DFT results

a collision-limit estimate on CCSD(T)//PBE0-D3(BJ) gives the gas-phase reaction Te(iPr)2 → Te(iPr) + iPr (remark: not checked against measurements) an upper limit of log10 k∞ (k∞ in s⁻¹) at 200 °C of -3.1, an upper limit of log10 k∞ (k∞ in s⁻¹) at 300 °C of 1.0 and an upper limit of log10 k∞ (k∞ in s⁻¹) at 400 °C of 3.9.

harmonic transition-state theory on RPBE//rev-vdW-DF2 gives Mo–H bond scission of MoH* to Mo* + H* over the Si termination of Mo3Si(110) a 200 °C forward rate constant, log10(k/s⁻¹) of 8.5, a 300 °C forward rate constant, log10(k/s⁻¹) of 9.4, a 400 °C forward rate constant, log10(k/s⁻¹) of 10.0 and a 300 °C reverse rate constant per site at unit coverages, log10(k/s⁻¹) of 12.4.